Simulation summary

Within r2SCAN+rVV10 with HSE06 band edges, Ce on Mo's site in 2H-MoSe2 in P63/mmc (remark: a further charge may be stable; not checked against measurements) is found to have a highest thermodynamically stable charge state of 0.00 e and a lowest thermodynamically stable charge state of -2 e.
Within r²SCAN, an O atom (bonded to 4 Zn at 1.92 to 2.03 Å) (the higher in coupling of 2 such) in amorphous oxide of In and Zn in the atomic ratio 1:5 (undefected host, quenched structure no. 3) (remark: such values missed their lab check; a learned potential made the glass; the sign means little, as η is near 1) is found to have a C_Q(¹⁷O) of -1.63 MHz and a η (EFG) of 0.93.
Within PBE0-D3(BJ) on r2SCAN+rVV10 geometries, the reaction Al-O + H2O → Al-OH + H-O of one molecule with one Al-O bond in vitreous LaAlO3 (reaction at Al in 4-fold O coordination, cleaving a representative 1.78 Å bond to O that is linked to 2 Al and 1 La at 114° and 122° to the cleaved bond) (remark: the same calculation in r2SCAN+rVV10 missed its lab check on reaction energies; a learned potential made the glass; other bonds change too; the search is unsure in glasses with a metal) is found to have a reaction energy relative to the gas-phase molecule and the pristine glass (negative = exothermic) of 0.08 eV.
A free-standing 0.67 nm thick (100) film of NbP in I4_1md (slab of 4 atomic layers, ordered N adlayer (2.6 atoms/nm²) on the top surface) was studied in r²SCAN (remark: magnetic here, unlike the bulk, perhaps spuriously), where its perpendicular offset Δz of N above the highest-lying atom of the film equals 0.94 Å and its shortest N–Nb adsorbate–substrate distance equals 1.91 Å.
Within r2SCAN on HSE06 geometries, a Ge–vacancy defect pair (Ge_Y–Vac_O) in cubic Y2O3 (charge -2, spin 1/2, on the Y site with 6 O at a mean 2.28 Å, about C1 symmetry, nucleus: O with 4 Y at 2.19 to 2.32 Å, 3.43 Å from the atom with the most spin) is found to have an e²qQ/h for ¹⁷O of -0.91 MHz and a ∫(ρ↑ − ρ↓) dV over the atom's Voronoi cell of 0.033 electrons.
Within r²SCAN, Fe migration by the interstitial mechanism in ZrB2 in P6/mmm is found to have a Bader atomic charge of iron in the transition-state configuration of -0.29 e, a Fe magnetic moment at the saddle point of 0.56 Bohr magnetons, a transition-state relaxation volume of 16.6 Å^3, a d_min(Fe-Zr) at the TS of 1.96 Å and a d_min(Fe-B) at the TS of 1.98 Å.
Within HSE06 on r2SCAN geometries, Mg-doped GaAlAs2 (P-4m2, 1.4×10²¹ cm⁻³, 12.5% of Ga sites substituted) (ordered alloy, periodically repeated neutral dopants, lattice constants fixed at the undoped r2SCAN values, no SOC) (remark: not checked against measurements) is found to have a penetration of the Fermi level into the valence band of the impurity-free host with as many holes in a uniform negative background of 0.297 eV.
a Ge-centred dangling bond with Si₂Ge back-bonds near the SiO2/Si0.5Ge0.5(001) interface with Si0.5Ge0.5 at its own relaxed lattice constant (0.5 Å into the Si0.5Ge0.5 from interface 2, total charge 0, reaction: Ge-H + H′2 → Ge-H′ + HH′) was studied in HSE (remark: one path at one site in one model; this method missed its lab check), where its initial-state energy EIS referenced to the isolated neutral passivated dangling bond and H2(g) equals 0.33 eV, its saddle-point energy measured from the neutral passivated site and a gas-phase H2 molecule at infinite separation equals 2.53 eV and its energy of the final configuration relative to an isolated uncharged passivated centre and one H2 molecule in vacuum equals 0.33 eV.
Within GGA-PBEsol, Mn substituting for Ni at the coincidence interface of NiAl(110) with Si-terminated 3C-SiC(111) (one solute atom per 1.16 nm², matched at 10:14 surface cells, rotated by 10.9°, SiC strained by 1.4% and -0.6%) (remark: the same calculation in r2SCAN missed its lab check; an idealized interface, with no sites tried inside the SiC) is found to have a Rice-Wang change in cleavage work per impurity atom (negative when embrittling), impurity left on the NiAl side of the cleaved interface of 0.82 eV.
the elementary step IrO(CH2CHCHCH2)* + * → Ir(CH2CHCHCH2)* + O* on Ir(211) was studied in harmonic transition-state theory on r2SCAN+rVV10//rev-vdW-DF2 (remark: the same calculation in rev-vdW-DF2 missed its lab check on barriers), where its lg(k_fwd/s⁻¹) at 200 °C equals 7.1, its lg(k_fwd/s⁻¹) at 300 °C equals 8.2, its lg(k_fwd/s⁻¹) at 400 °C equals 9.0 and its log10 of the reverse rate constant in s⁻¹ at 300 °C, per site at unit coverages equals 1.4.
interstitial O in amorphous In-Ga-Zn-O with an In:Ga:Zn atomic ratio of 3:1:2 was studied in r²SCAN (remark: a learned potential made the glass; not checked against measurements; it may sooner change its charge at some sites; a lower hop is often missed; the sites that gave a value needn't be typical), where its standard deviation over sites of the lowest single-hop barrier (charge -2, the spare oxide ion moves on) equals 0.35 eV.
The rearranged defect that began as C on Ca's site in Al4Ca in I4/mmm was studied in r²SCAN (remark: not checked against measurements; a host atom left its site as it relaxed; may depend on the cell's size), where its defect formation energy relative to the lowest-energy C site at the Al-rich limit where a native defect becomes spontaneous equals 0.44 eV, its defect formation energy relative to the lowest-energy C site at the Ca-rich limit where a native defect becomes spontaneous equals 3.57 eV and its relative formation energy of C (most stable site = 0) at chemical potentials midway between the two limits equals 1.88 eV.
Within DD-PBE0 on HSE06 geometries, an Y–Y defect pair (Y_Zr–Y_Zr) in ordered Hf0.5Zr0.5O2 in Pc (polar orthorhombic phase, Hf and Zr in alternate (001) planes, charge -1, spin 1/2, about C1 symmetry, nucleus: Hf with 7 O at 2.09 to 2.25 Å, 2.1 Å from the atom with the most spin) (remark: this charge is never the stable one) is found to have a ∫(ρ↑ − ρ↓) dV over the atom's Voronoi cell of -0.011 electrons.
Within TASK on r2SCAN geometries, GaSb (space group F-43m) doped with 2.7×10²⁰ cm⁻³ Sn occupying 1.56% of the Ga sublattice (ordered doping with neutral centers, lattice parameters constrained to undoped r2SCAN+rVV10 values, excluding spin-orbit coupling) (remark: not checked against measurements; the sampled k-points may miss some valleys) is found to have a Fermi level relative to the conduction band minimum of the undoped host at the same electron concentration with a jellium background of 0.427 eV.
Hf-site Ca (Ca_Hf) in HfB2 in P6/mmm was studied in r²SCAN (remark: not checked against measurements; may not be converged with the cell's size), where its defect formation energy of dissolved Ca, chemical potentials fixed by bulk Ca and bulk Hf equals 2.50 eV.
Within RPBE//rev-vdW-DF2, SiHI2 adsorbate on tetragonal WSi2(112) (Si termination) precovered with CH3 at 4.8 nm⁻² (surface cell area 1.24 nm²) (remark: the same calculation in rev-vdW-DF2 missed its lab check on clean surfaces; the surface itself rearranges; the layer rearranges into a higher form than its reference, and a lower one may exist) is found to have a formation energy taking HI(g), SiH4(g) and H2(g) as reference states of 0.38 eV.
An O atom (bonded to 2 In and 2 Zn; 3.00 Å from the defect) at an O vacancy with one H 3.6 Å away (charge -1; as H on metal; the missing O was bonded to 1 In and 3 Zn; the metals nearest to the vacant site are In at 2.0 Å, Zn at 2.1 Å, In at 2.4 Å, In at 2.6 Å and Zn at 3.1 Å) in amorphous oxide of In and Zn in the atomic ratio 1:1 was studied in r²SCAN (remark: not checked against measurements; a learned potential made the glass; it may ionize in a larger cell; metals trap two of the electrons, and in HSE06 such forms are almost never as stable as charge +1; without the cell's charged background, about 0.2 eV higher per unit of positive charge; with the core hole its sign may differ), where its initial-state oxygen 1s core-electron binding energy minus its mean value in the film without defects equals 0.04 eV and its initial-state O 1s core-level shift (CLS) from the same atom's binding energy in the pristine structure equals 0.25 eV.
Within r²SCAN, an O atom (bonded to 2 In and 1 Ga; 2.68 Å from the defect) at interstitial H (charge -1; as a hydroxyl; nearest metals Zn at 2.5 Å, Zn at 2.5 Å, In at 2.7 Å, Ga at 2.7 Å and Zn at 3.2 Å) in amorphous In-Ga-Zn oxide (In:Ga:Zn = 2:1:3) (remark: not checked against measurements; a learned potential made the glass; it may ionize in a larger cell; metals trap two of the electrons, and in HSE06 such forms are almost never as stable as charge +1; without the cell's charged background, about 0.2 eV higher per unit of positive charge; with the core hole its sign may differ) is found to have an initial-state oxygen 1s core-electron binding energy minus its mean value in the film without defects of 0.17 eV and an initial-state O 1s core-level shift (CLS) from the same atom's binding energy in the pristine structure of 0.07 eV.
Within CCSD(T)//ωB97X-D3(BJ), gaseous Ga(MeCp)Me (name: methyl(methylcyclopentadienyl)gallium) (remark: not checked against measurements) is found to have a vertical IP of 6.67 eV, an adiabatic ionization potential of 5.25 eV, an EA (vertical) of 0.85 eV, an AEA with rearrangement upon electron attachment of 1.65 eV and a vertical detachment energy (VDE) of the structurally rearranged anion of 2.40 eV.
Within HSE06 on r2SCAN geometries, a Ga atom (bonded to 4 O at 1.82 to 1.86 Å) (the 3rd highest in coupling of 3 such) in amorphous Ga-Zn oxide (Ga:Zn = 5:1) (defect-free, quenched sample 3) (remark: such values missed their lab check; a learned potential made the glass) is found to have a ⁷¹Ga quadrupole coupling constant (C_Q) of -11.1 MHz.
A Ti–Zn defect pair (Ti_Ga–Zn_Ga) in beta-Ga2O3 in C2/m (charge 0, on the Ga site with 6 O at 1.94 to 2.07 Å, atom: O with 1 Ti at 1.82 Å, 1 Ga at 1.85 Å and 1 Zn at 2.14 Å, 1.8 Å from the defect) was studied in HSE06 ΔSCF on r2SCAN geometries (remark: such values missed their lab check), where its O 1s BE shift referenced to the same crystallographic site in the pristine host equals 0.15 eV and its O 1s core-level shift with respect to the site-averaged pristine bulk value equals -0.08 eV.
Within r2SCAN+rVV10, a single Au adatom at a B step (with a triangular microfacet) of Pd(111) (remark: this method missed its lab check on barriers; the slab's magnetism may be an artefact) is found to have an upper-terrace surface diffusion activation energy, hop mechanism of 0.118 eV, a diffusion barrier for hopping along the lower step edge of 0.501 eV, a step-edge crossing barrier for a downward hop, referenced to the adatom at the upper edge of 0.509 eV, an additional step-edge barrier for hopping down, taken as descent saddle energy minus terrace saddle energy of 0.382 eV, an exchange barrier for interlayer transport down the step, measured from the upper-edge site of 0.355 eV and an ES barrier for descent by exchange, E_saddle(step) − E_saddle(terrace) of 0.229 eV.
B on Si's site next to B on Si's site in Si2N2O in Cmc21 (charge -1, spin 1/2, about C1 symmetry, nucleus: O with 1 B at 1.46 Å and 1 Si at 1.61 Å, 2.47 Å from the atom with the most spin) was studied in r2SCAN on HSE06 geometries, where its e²qQ/h for ¹⁷O equals -6.32 MHz and its ∫(ρ↑ − ρ↓) dV over the atom's Voronoi cell equals 0.034 electrons.
Within RPBE on rescaled rev-vdW-DF2 geometries, Zr-for-Si substitution at one site in the top plane of the Si-terminated MnP-type RhSi(011) surface (axes chosen so that b < a < c) (remark: the same calculation in rev-vdW-DF2 missed its lab check on pure metals; reference state: a whole plane shifted sideways, so it may depend on the slab's size) is found to have a segregation energy E_seg with respect to the same type of site at a depth of 4.2 Å (negative if this site is favoured) of -0.92 eV.